DFT results

Task: estimate the PBE result for tetragonal HfO2 (hafnium oxide) (P4/nmm).
Answer: net magnetization 0.0 Bohr magnetons per atom

Q: What does HSE06 give for Ba2PtO2 (R-3m)?
A: The net magnetization is 0.0 Bohr magnetons per atom.